According to DD-PBE0 on HSE06 geometries, the point defect Cr(Hf) in m-hafnia (charge +2, spin 1, about C1 symmetry, nucleus: O with 1 Cr at 1.76 Å and 2 Hf at 2.16 to 2.19 Å, 1.76 Å from the atom with the most spin) (remark: a lower, rearranged state exists) has a ¹⁷O hyperfine coupling (Axx + Ayy + Azz)/3 of 1.04 MHz, an anisotropic ¹⁷O hyperfine coupling constant b (A∥ = a + 2b) of -6.50 MHz, a CQ(¹⁷O) of -3.37 MHz and a net unpaired spin inside the atomic Voronoi polyhedron of 0.026 electrons.
According to PBEsol on HSE06 geometries, the As(Si)-F(O) complex in low quartz (silica) (charge +1, spin 1/2, about C1 symmetry, nucleus: O with 1 Si at 1.66 Å and 1 As at 1.69 Å, 1.69 Å from the atom with the most spin) (remark: this charge is never the stable one) has a ¹⁷O hyperfine coupling (Axx + Ayy + Azz)/3 of -42.2 MHz, an anisotropic ¹⁷O hyperfine coupling constant b (A∥ = a + 2b) of -24.5 MHz, a CQ(¹⁷O) of -7.62 MHz and a net unpaired spin inside the atomic Voronoi polyhedron of 0.140 electrons.
According to r²SCAN on HSE06 geometries, Mg on Al's site next to a vacancy of O in alpha-Al2O3 (R-3c) (charge 0, spin 1/2, about C1 symmetry, nucleus: O with 4 Al at 1.88 to 1.96 Å, 4.2 Å from the atom with the most spin) (remark: in a test radical the isotropic part was over 25% off the all-electron value) has a ¹⁷O hyperfine coupling (Axx + Ayy + Azz)/3 of -30.4 MHz and an anisotropic ¹⁷O hyperfine coupling constant b (A∥ = a + 2b) of -5.33 MHz.